DFT results

amorphous oxide with a metal composition of In:Ga:Zn = 10:1:1, O atom (bonded to 4 In; 3.81 Å from the defect) at two interstitial H from a split H2 (charge 0; as one H on metal and a hydroxyl; the metals nearest to either H are In at 1.9 Å, In at 2.0 Å, In at 2.5 Å, In at 2.6 Å and In at 2.7 Å) by DFT-r2SCAN (remark: such values missed their lab check; a learned potential made the glass) -> C_Q (e²qQ/h) of ¹⁷O 3.25 MHz, electric field gradient asymmetry parameter 0.04
a-In-Zn-O (cation ratio In:Zn = 1:5), O atom (bonded to 1 In and 3 Zn; 3.03 Å from the defect) at an O vacancy (charge +2; the missing O was bonded to 2 In and 2 Zn; nearest metals In at 2.2 Å, Zn at 2.2 Å, In at 2.4 Å, Zn at 2.5 Å and Zn at 3.2 Å) by HSE06 on r2SCAN geometries (remark: such values missed their lab check; a learned potential made the glass; the structure isn't a minimum in HSE06) -> C_Q (e²qQ/h) of ¹⁷O -1.69 MHz